Calculated properties

With r²SCAN, we obtain for Al8 Lu3 Tm1 (space group P3m1, no. 156) a formation energy from the elements of -0.5 eV/atom.
With r2SCAN+rVV10, we obtain for Hg2(OH)F3·H2O (space group P2_1/m, no. 11) a formation energy from the elements of -1.2 eV/atom.
With r²SCAN, we obtain for Pd1 Ta3 (space group P4/nmm, no. 129) a formation energy from the elements of -0.2 eV/atom.
With r2SCAN+U, we obtain for nickel tantalate (space group P321, no. 150) a formation energy from the elements of -2.8 eV/atom.